compound & system & theory & remark & quadrupole coupling constant C_Q of ¹¹⁵In [MHz] \\
\hline
In-Zn-O in the amorphous phase (In:Zn at. ratio 2:1) & In atom (bonded to 5 O at 2.02 to 2.22 Å), undefected host, quenched structure no. 4 & HSE06 on r2SCAN geometries & such values missed their lab check, which had only other elements; a learned potential made the glass & -225 \\